DFT results

Zr2Ta4C3P3 (C2/c, monoclinic)
functional: r2SCAN
mean Bader effective charge Q_B of Zr: 1.78 e
mean Bader effective charge Q_B of Ta: 1.68 e
mean Bader effective charge Q_B of C: -2.02 e
mean Bader effective charge Q_B of P: -1.41 e

KCd2MnBr8 (P-1, triclinic)
functional: r²SCAN+U+rVV10
cell volume per atom: 30.8 Å3/atom